r2SCAN run on ScCd3 (P63/mmc), (0001)-oriented surface, 7.2 Å thick film (remark: doubtful) finished: work function Φ = 4.05 eV